compound & space group & case & theory & remark & result \\
\hline
hexagonal Mn$_6$BSi$_2$ & P$\bar{6}$2m & AFM stacking of FM (0001) layers & GGA-PBEsol & - & volume 10.4 A^3/atom \\
Tb2O2S & I4/mmm & - & SevenNet-l3i5 (machine-learned potential) & without LO-TO splitting & ω$_{max}$(Γ) 543 cm^-1 \\
cubic W$_6$InSn & Pm$\bar{3}$ & - & v2-sregTM & - & DOS within ~0.2 eV of E$_F$ 0.533 states/eV per atom \\
triclinic Mg$_4$TiSnO$_8$ & P$\bar{1}$ & - & MACE-MPA-0 (machine-learned potential) & without LO-TO splitting & ω$_{max}$(Γ) 676 cm^-1 \\